DFT results

We ran r2SCAN+rVV10 on a top Co atom (originally bonded to 5 Cl) carrying 1 hfac (the surface has 1 Cl fewer) on CoCl2(10-14) (1.49 nm² cell) and found that its atoms-in-molecules (AIM) Bader charge of Co is 1.31 e, its Q_Bader(ligands, total) is -0.75 e, its outward shift of the Co atom is 0.39 angstrom, its shortest bond length between the Co atom and the surface is 2.41 angstrom and its CN of Co to the surface (remaining bonds, excluding ligands) is 4.